Calculated properties

## PtK2Se2 (space group Immm), +2.25% [100]/[010] shear strain
r²SCAN results
mean distance to the nearest neighbour: 2.830 Å
shortest distance from K to its first shell of neighbours: 3.343 Å
longest distance from K to its first shell of neighbours: 4.304 Å

## InZnY2 (space group Fm-3m), +1.5% biaxial (110) strain at constant perpendicular cell length
r²SCAN results
mean distance to the nearest neighbour: 3.193 Å
shortest distance from Y to its first shell of neighbours: 3.191 Å
longest distance from Y to its first shell of neighbours: 3.229 Å